Computed values

Compound  Space group  Case  Functional  Remark  Result
Hg1 Po1 Se2  C2/m, no. 12  2D sheet, 2 layers  HSE06+D3  doubtful  electron effective mass m* 0.35 mₑ
tungsten diarsenide (WAs2)  C2/m, no. 12  -  rev-vdW-DF2  -  average DOS within approximately ±0.4 eV of the Fermi level 0.415 states/eV per atom
YPd2Al  P63/mmc  Cd substituting for Al, 1 in 8  HSE06  -  average DOS within approximately ±0.4 eV of the Fermi level 0.465 states/eV per atom
In1 Pd4 Sr2 Zn3  P-4m2, no. 115  neutral vacant Sr site, 30-atom cell, from the pure elements  PBEsol  -  E_form 3.48 eV
Ba1 Fe1 Si3  I4mm, no. 107  -  r²SCAN  doubtful: it includes the strain energy of another functional's geometry  ΔHf -0.03 eV per atom
Al2 Cu1 Pt3  P4/mmm, no. 123  Ag at the Cu position, 1 in 4  r²SCAN+SOC  -  ΔE_sub 0.43 eV
La2Ni2Ga  C2/c  (010) surface, 11.0 Å film  PBEsol  -  electron work function 3.04 eV
Mn1 Zn4 Zr1  F-43m, no. 216  -  PET-OMat-S (machine-learned potential)  -  atomic volume 15.3 Å^3/atom
Ga1 Ni1 Pd1 Ti1  F-43m, no. 216  (110) facet, 6.4 Å film  PBEsol  -  γ_surf 1.69 J/m2
Al1 Ga1 S1 Se1  P-3m1, no. 164  2D sheet, 4 layers  r²SCAN  -  CBM depth below vacuum 4.39 eV
Hf4FeP  P4/mcc  Cl substituting for P, 1 in 4  r²SCAN  -  average DOS within approximately ±0.4 eV of the Fermi level 0.847 states/eV per atom
YRh2Sn  I4/mmm  -  PBEsol  without LO-TO splitting  ω_max(Γ) 213 cm⁻¹
Nb1 Rb1 Se4 Tl2  I-42m, no. 121  -  PBEsol  -  optical transition energy (median) 3.960 eV
stannite copper manganese tin selenide  -  Pb at the Sn position, 1 in 4  AM05  -  average DOS within approximately ±0.4 eV of the Fermi level 0.247 states/eV per atom; spin polarization P close to the Fermi level 31.82 %; total magnetization of the cell 18.67 μ_B; highest spin moment of any atom 4.429 μ_B
Bi8 S5 Se1 Te6  Pm, no. 6  -  rev-vdW-DF2  doubtful: the gap is so narrow that the bands may be inverted  mh* (harmonic average over directions) 0.301 mₑ
C1 Sn2 Y4  I4/mmm, no. 139  (100) facet, 7.1 Å film  PBEsol  -  γ_surf 1.24 J/m2
Ga3N2As  P63mc  neutral Ga vacancy (next to 3 N), 48-atom cell  LAK  doubtful  total magnetization of the cell 0.213 μ_B; highest spin moment of any atom 0.156 μ_B
Cu1 O5 Ru1 Sr1  C2/c, no. 15  neutral vacant Sr site, 32-atom cell  PBEsol  -  average DOS within approximately ±0.4 eV of the Fermi level 0.590 states/eV per atom
Mo1 Sn1 Ti1  I4/mmm, no. 139  -  HSE06  doubtful: it includes the strain energy of another functional's geometry  ΔHf -0.15 eV per atom
MoWVSe6  Cm  -  r²SCAN+D3(BJ)  -  ΔHf -0.72 eV per atom
Ca3STe2  P-3m1  (11-20) surface, 8.6 Å film  PBEsol  -  CBM depth below vacuum 2.76 eV
PbSnSe2  R-3m  (11-20) surface, 4.3 Å film  r²SCAN  -  mean NN distance 2.779 angstrom; film thickness (nucleus to nucleus) 2.109 angstrom; minimum nearest-neighbour distance 2.739 angstrom
Mo1 S6 Se2 W3  Imm2, no. 44  Cl at the Se position, 1 in 4  HSE06+D3(BJ)  doubtful: it includes the strain energy of another functional's geometry  ΔE_sub 1.32 eV
B1 C1 Cr4  I422, no. 97  -  r²SCAN  -  ρ 7.103 g/cm3; mean NN distance 2.147 angstrom; mean separation ⟨d⟩ between boron and its 10 closest neighbors 2.150 angstrom; mean separation ⟨d⟩ between carbon and its 10 closest neighbors 2.150 angstrom
La3 O1 Zr1  Pm-3m, no. 221  neutral vacant Zr site, 40-atom cell  HSE06  -  average DOS within approximately ±0.4 eV of the Fermi level 0.798 states/eV per atom
Ag1 Al4 Ni3  Im-3m, no. 229  -  r²SCAN  -  atomic volume 12.8 Å^3/atom
Bi3 In1 Se6  Cmc21, no. 36  -  r²SCAN  -  unit-cell edge length a 11.57 angstrom; b-axis lattice constant 14.39 angstrom; lattice parameter c 6.984 angstrom
ScW  P4/nmm  (001) surface, 7.5 Å film  r²SCAN  -  electron work function 2.95 eV
Ta5W  Cmmm  (010) surface, 13.8 Å film  PBEsol  -  computed band gap 0.00 eV
As1 Ge2 La4  I-42d, no. 122  Si at the As position, 1 in 4  r²SCAN+SOC  doubtful: it includes the strain energy of another functional's geometry  ΔE_sub 1.80 eV
Hf2Mn3Fe  R-3m  neutral Mn-on-Hf antisite, 24-atom cell, from the pure elements  r²SCAN  -  E_form 1.34 eV
Br3 Hg1 Rb1  C2/m, no. 12  (001) facet, 10.2 Å film  HSE06  -  computed smallest direct gap 3.717 eV